First-principles data

When a sheet of boron nitride (space group Fmm2, no. 42) (2 monolayers) is calculated with TPSS, the electron affinity is 1.5 eV. When BN (cubic, F-43m) is measured, the electron affinity is -0.3 eV. When the (11-20) surface of CaCd2As2 (space group P-3m1, no. 164) (8.7 Å thick film) is calculated with PBE, the electron affinity is 3.7 eV.